tetradymite (Bi$_2$Te$_2$S), two-dimensional crystal, 1-layer slab | r2SCAN+D3(BJ) | energy of cleavage 0.31 J/m^2
lithium hydroxide (LiOH) [P4/nmm], two-dimensional crystal, 1-layer slab | MACE-MPA-0+D3(BJ) (machine-learned potential) | energy of cleavage 0.24 J/m^2
MoSSe [Pnma], two-dimensional crystal, N = 2 layers | r2SCAN+D3(BJ)-ATM | energy of cleavage 0.31 J/m^2
SnSeS [P1], sheet, 2 layers | PBE+D3(BJ) | energy of cleavage 0.35 J/m^2